First-principles data

r²SCAN (VASP, unrelaxed) predicts that the In-on-Si defect in atomic layer 3 (site 1, next to 4 Si atoms) of the Si/amorphous Ti0.50Si0.50 junction, sample 7 has a segregation energy from the bulk of -0.71 eV and a shift of the electron barrier of 0.429 eV.
HSE06 (VASP, unrelaxed, k points: 4) predicts that P substituting for Si on the film side of the interface between Si and amorphous Ti0.50Si0.50 (sample 8, site 2, coordinated by 2 Ti and 4 Si) has a segregation energy from the bulk of -0.29 eV and a shift of the electron barrier of -0.086 eV.
HSE06 (VASP, unrelaxed) predicts that substitutional Se on Si site 6, coordinated by 7 Ti and 2 Si, on the film side of the interface between Si and amorphous Ti0.50Si0.50 (wide sample 3) has a segregation energy from the bulk of -1.42 eV and a shift of the electron barrier of -0.001 eV.
HSE06 (VASP, unrelaxed, k points: 2) predicts that the As-on-Si defect in atomic layer 4 (site 4, next to 4 Si atoms) of the Si/amorphous Ti0.50Si0.50 junction, sample 26 has a segregation energy from the bulk of -0.19 eV and a shift of the electron barrier of -0.483 eV.